DFT results

Formula & Space group & Functional & Computed E$_{g}$ [eV] \\
\hline
TaPtSe$_{3}$Te & Cm & LDA & 0.0 \\